Computed values

ZrSiO4 in No. 141, +0.75% biaxial strain in the (001) plane by PET-OMat-S (machine-learned potential) → energy relative to the unstrained cell 1.294 meV/atom, mean in-plane stress, positive in tension 2.425 GPa
ω-Ti by PBEsol → resistivity times mean free path, ρλ (in the basal plane) 13.50 10⁻¹⁶ Ω m², resistivity times mean free path, ρλ (along c) 14.82 10⁻¹⁶ Ω m², energy relative to the hcp structure -14.45 meV/atom
Li2Ga in P-62m by PBE (remark: doubtful) → density of states within about 0.2 eV of the Fermi level 0.293 states/eV per atom
AlB3As4 in No. 44, at 4.5 GPa by r²SCAN+D3(BJ) → volume 15.1 Å³/atom